compound & case & functional & surface energy [J/m²] \\
\hline
double perovskite Sr$_{2}$MgReO$_{6}$ & (100)-oriented surface, outermost layer O, subsurface O & DFT (r2SCAN) & 1.2 \\